DFT results

Crystal; Method; Remark; Reaction energy at infinite separation of the adsorbed species [eV]
the reaction cyclo[C(C(CH3)2)CHCHC(CH3)CHCH]* → cyclo[C(C(CH2)(CH3))CHCHC(CH3)CHCH]* + H* on Ru(0001); optB88-vdW//rev-vdW-DF2; not checked against measurements; -0.33